First-principles data

Calculations on Ti2GeO2 [P1] with r²SCAN (remark: the magnetic order is undecided) yield a magnetic moment per atom of 0.0 μB per atom. With r2SCAN+rVV10, we obtain for Zn2OS [No. 4] a cell volume per atom of 15 Å³/atom. Calculations on MnIr3Sn2 [No. 12] with r²SCAN yield a theoretical density of 14.75 g/cm3, an E_compound − E_competing phases of 165 meV per atom, a cohesive energy of 5.35 eV atom⁻¹ and a N(EF) of 0.45 per eV per atom. Calculations on InSn2Sb [No. 122] with r2SCAN+rVV10 yield a magnetic moment per atom of 0.0 μB per atom.